Simulation summary

a-InGaZnO₄ (cooling rate 270 K/ps), O atom (bonded to 2 In and 1 Ga; 2.65 Å from the defect) at interstitial H (charge -1; as H on metal; nearest metals Zn at 1.6 Å, Zn at 2.0 Å, In at 2.7 Å, Ga at 2.8 Å and Zn at 3.1 Å) by r2SCAN (remark: not checked against measurements; a learned potential made the glass; usually not the lowest form at this charge; includes a lasting rearrangement of the glass; without the cell's charged background, about 0.2 eV higher per unit of positive charge; with the core hole its sign may differ) -> O 1s BE shift (initial state only) vs. mean O BE of the defect-free film -0.21 eV, initial-state O 1s core-level shift (CLS) from the same atom's binding energy in the pristine structure -0.01 eV
amorphous mixed oxide of indium, gallium and zinc in the atomic proportions 10:1:1, O atom (bonded to 4 In; 2.85 Å from the defect) at an O vacancy holding one H (charge -1; as H on metal; the missing O was bonded to 4 In; nearest metals In at 2.2 Å, In at 2.2 Å, In at 2.2 Å, In at 2.3 Å and In at 3.6 Å) by r2SCAN (remark: not checked against measurements; a learned potential made the glass; it may ionize in a larger cell; metals trap two of the electrons, and in HSE06 such forms are almost never as stable as charge +1; without the cell's charged background, about 0.2 eV higher per unit of positive charge; with the core hole its sign may differ) -> O 1s BE shift (initial state only) vs. mean O BE of the defect-free film 0.25 eV, initial-state O 1s core-level shift (CLS) from the same atom's binding energy in the pristine structure -0.03 eV
amorphous In-Zn oxide (In:Zn = 1:2), O atom (bonded to 2 In and 2 Zn; 3.84 Å from the defect) at interstitial H (charge +1; as a hydroxyl; nearest metals Zn at 2.3 Å, Zn at 2.4 Å, In at 2.4 Å, Zn at 2.4 Å and In at 2.8 Å) by r2SCAN (remark: not checked against measurements; a learned potential made the glass; without the cell's charged background, about 0.2 eV higher per unit of positive charge; with the core hole its sign may differ) -> O 1s BE shift (initial state only) vs. mean O BE of the defect-free film 0.24 eV, initial-state O 1s core-level shift (CLS) from the same atom's binding energy in the pristine structure 0.01 eV
amorphous In-Ga-Zn oxide (In:Ga:Zn = 1:3:6), O atom (bonded to 1 In, 1 Ga and 1 Zn; 3.46 Å from the defect) at an O vacancy (charge +2; the missing O was bonded to 1 In, 2 Ga and 1 Zn; nearest metals Zn at 2.3 Å, In at 2.6 Å, Ga at 2.8 Å, Ga at 2.9 Å and Ga at 3.1 Å) by r2SCAN (remark: not checked against measurements; a learned potential made the glass; without the cell's charged background, about 0.2 eV higher per unit of positive charge; with the core hole its sign may differ) -> O 1s BE shift (initial state only) vs. mean O BE of the defect-free film -0.54 eV, initial-state O 1s core-level shift (CLS) from the same atom's binding energy in the pristine structure -0.24 eV